Computed values

ωB97X-D3(BJ) gives the gas-phase silylation WH2Cp2 + Si2Cl6 → WH(SiCl3)Cp2 + SiHCl3 a W-Si distance (new bond in the first product) of 2.47 Å, a W-Si Mayer bond order (new bond in the first product) of 0.98, a Hirshfeld charge on the W in the first product of 0.15 e, a Si-H distance (new bond in the second product) of 1.47 Å, a Si-H Mayer bond order (new bond in the second product) of 0.94 and a Hirshfeld charge on the Si in the second product of 0.35 e.